Task: estimate the DFT-PBEsol result for hexagonal GdCuIn (P-62m).
Answer: formation energy -0.44 eV per atom

Task: estimate the DFT-PBEsol result for monoclinic SrTaBr7 (P2_1/m).
Answer: formation energy -1.41 eV per atom

Task: estimate the MS0 result for cubic Ba2Ru2O7 (Fd-3m) (remark: doubtful: it includes the strain energy of another functional's geometry).
Answer: formation energy -1.66 eV per atom

Q: What does rev-vdW-DF2 give for trigonal WHf2S4Se2 (P3m1)?
A: The formation energy is -1.16 eV per atom.